compound & symmetry & system & theory & remark & result \\
\hline
amorphous HfO2 film surface with an areal OH density of 6.7/nm² & - & reaction MoCl5 → MoCl4* + Cl* at a full inhibitor layer of 3-hexyne (bound by hexyne + H* → C6H11*; 2.5 per nm²), 1.19 nm² cell & rev-vdW-DF2//r2SCAN+rVV10 & not checked against measurements; in the adsorbed product the ligand only bridges to the surface; includes a rearrangement of the surface; one patch of a glass that a learned potential made & reaction energy (from the separated reactants to the adsorbed products) -1.21 eV \\
alpha-quartz SiO2 & P3221 & vacancy of Si, net spin 0 μB at charge 0 and 1 μB at charge -1, in a metastable form at charge 0 & DFT-HSE06 & may be a broken-symmetry spin state; one charge is never the lowest (negative U); other motions may carry the capture; one vibration describes it poorly; such barriers missed their lab check, and real ones can be far lower & Marcus capture barrier (electron capture at charge 0) 1.10 eV \\
clean Mo(110) surface & - & H2 adsorbed, 1.12 nm² cell, gas at 10 Pa & transition-state theory on r2SCAN+rVV10 & - & log10 of the equilibrium fractional coverage by the intact molecule, ignoring reactions (250 °C) -5.0 \\
AuAl & P21/m & antisite disorder, long-range order parameter 0.76, where 1 is ordered and 0 random, atoms at rest, averaged over directions & LDA + Kubo-Greenwood on PBEsol geometries & not checked against measurements; the perfect host distorts too; a cell changed shape, which a film might not allow & residual resistivity 53.9 μΩ cm \\
wurtzite GaN & P63mc & Be on Ga's site, charge -1, no free-carrier scattering, 1e20 defects/cm³ & r2SCAN + T-matrix and Boltzmann transport & this method missed its lab check on dopants that give free carriers; the defect's scattering is probably a little low & mean phonon-defect scattering rate (1 THz) 0.038 ns⁻¹; mean phonon-defect scattering rate (1.5 THz) 0.19 ns⁻¹; mean phonon-defect scattering rate (2 THz) 0.59 ns⁻¹; mean phonon-defect scattering rate (3 THz) 2.8 ns⁻¹; mean phonon-defect scattering rate (4 THz) 11 ns⁻¹; mean phonon-defect scattering rate (6 THz) 54 ns⁻¹ \\
BH2N(C(CH3)(NCH3))(CH3)/Cu(111) & - & - & detailed balance with unit sticking on rev-vdW-DF2 & this method missed its lab check on binding energies & log10 of the desorption rate constant in s⁻¹ (200 °C) 7.1; log10 of the desorption rate constant in s⁻¹ (300 °C) 9.2; log10 of the desorption rate constant in s⁻¹ (400 °C) 10.6 \\
Si2H6 adsorbed on Si-terminated NbSi2(10-12) precovered with 5.2 I per nm² & - & 1.53 nm² cell & r2SCAN+rVV10//rev-vdW-DF2 & the same calculation in rev-vdW-DF2 missed its lab check on clean surfaces; the surface itself rearranges; an adsorbed state may be short-lived; it may split as it lands; it binds differently on the clean surface & change in adsorption energy from the clean surface (positive if weaker) 0.57 eV \\
a 6-atom In cluster on monolayer MoS2 & - & unreacted with the surface & r2SCAN+rVV10 & this method missed its lab check; a larger cell may hold a lower, longer shape & energy of the heaped or upright form less the flat-lying form 0.12 eV \\